Simulation summary

HISS run on Y2MnAsO8 [I-4m2] finished: highest spin moment of any atom = 1.671 μ_B
DFT-r2SCAN run on AcTlSe2 [R-3m], (10-10) surface, 13.0 Å film finished: surface energy = 0.6 J/m2